Computed values

Compound & Symmetry & Theory & Mean electron effective mass [m_e] \\
\hline
In$_{2}$Te$_{2}$S & I4$_{1}$md & r2SCAN+rVV10 & 0.31 \\
CuTaO$_{3}$ & C2/m & DFT (r2SCAN) & 4.10 \\
Rb$_{2}$NpZrO$_{6}$ & Fm$\bar{3}$m & DFT (r2SCAN) & 3.30 \\
NaYUS$_{4}$ & Imma & r2SCAN+rVV10 & 4.80 \\
Ta$_{3}$SeBr$_{7}$ & P3m1 & r2SCAN+rVV10 & 2.70 \\
CoSb(PO4)2 & P-1 & r2SCAN+U & 1.80 \\
Bi$_{2}$Se$_{2}$S & R3m & r2SCAN+rVV10 & 0.22 \\
Sr$_{6}$N$_{3}$Cl$_{2}$F & P$\bar{3}$m1 & DFT (r2SCAN) & 0.54 \\
C8H6N2O3 & P21/c & r2SCAN+rVV10 & 21.00 \\
La2MgPtO6 & R-3 & DFT (r2SCAN) & 1.90 \\
TlFe$_{3}$(CO$_{3}$)$_{4}$ & C2 & r2SCAN+U & 7.60 \\
HgZnSe2 & Pna21 & r2SCAN+rVV10 & 0.06 \\
NASICON-type RbHf$_{2}$(PO$_{4}$)$_{3}$ & - & DFT (r2SCAN) & 3.40 \\
C$_{2}$H$_{7}$IN$_{6}$ & Pna2$_{1}$ & r2SCAN+rVV10 & 18.00 \\
KSr$_{3}$IrO$_{6}$ & R$\bar{3}$c & DFT (r2SCAN) & 6.40 \\
MnPoI$_{6}$ & P$\bar{3}$1m & r2SCAN+U+rVV10 & 0.63 \\
Tl2MnF5 & P4/mmm & r2SCAN+U & 2.20 \\
Li$_{4}$PoO$_{5}$ & P$\bar{1}$ & DFT (r2SCAN) & 0.70 \\
Hg2ZnTe3 & Cc & r2SCAN+rVV10 & 0.03 \\
YbAlAsO & Pmc2$_{1}$ & DFT (r2SCAN) & 0.33 \\
Ni$_{9}$O$_{10}$ & P$\bar{1}$ & r2SCAN+U & 2.90 \\
RhPTe & Pca21 & DFT (r2SCAN) & 1.10 \\
K2SrSnCl6 & R3 & r2SCAN+rVV10 & 2.30 \\
beta-lithium sulfate & - & DFT (r2SCAN) & 0.64 \\
BaLaSi$_{4}$N$_{7}$ & P6$_{3}$mc & DFT (r2SCAN) & 0.46 \\
manganese tellurite & Pnma & r2SCAN+U & 0.97 \\
K$_{4}$Zn$_{3}$SnF$_{12}$ & Im$\bar{3}$m & DFT (r2SCAN) & 1.20 \\
Na$_{4}$Mn$_{2}$O$_{5}$ & Fddd & r2SCAN+U & 2.30 \\
Cs2Bi2MnS5 & Pnma & r2SCAN+rVV10 & 0.58 \\
Na$_{3}$La$_{2}$ScSe$_{6}$ & C2/m & r2SCAN+rVV10 & 0.71 \\
Ca3CoScO6 & R-3c & r2SCAN+U & 7.50 \\
Ba2 Ce1 Cu2 Se5 & No. 12 & r2SCAN+rVV10 & 21.00 \\